First-principles data

| Compound | Theory | Valence band offset of MgCl2 with respect to BN [eV] | Conduction band offset of MgCl2 with respect to BN [eV] |
|---|---|---|---|
| MgCl2(0001)/hexagonal BN(0001) heterojunction | r2SCAN+rVV10 with HSE06 band edges | -2.30 | -0.818 |